DFT results

compound; space group; functional; result
In4NP2As; P3m1, #156; optPBE-vdW; volume 25 Å³ per atom
MnNiF6; R-3, #148; HSE06; max. atomic spin moment m_s 2.701 Bohr magnetons